DFT results

Task: estimate the GGA-PBEsol result for TiVSi4 in Amm2.
Answer: density of states within about 0.2 eV of the Fermi energy 0.529 states/eV per atom